optB88-vdW run on hcp indium metal finished: lowest q = 0 optical phonon frequency ν_opt (minus sign if imaginary) = 32.10 cm-1